DFT results

| crystal | space group | functional | length of lattice vector a [Å] | c lattice constant [Å] | ρ [g/cc] | average nearest-neighbor distance ⟨d_NN⟩ [Å] | shortest bond length from Li to its first coordination sphere [Å] | longest center-to-vertex distance in the Li coordination polyhedron [Å] |
|---|---|---|---|---|---|---|---|---|
| NaLiTaNbO6 | R3, No. 146 | PBE | 5.401 | 13.95 | 5.651 | 1.976 | 2.172 | 2.302 |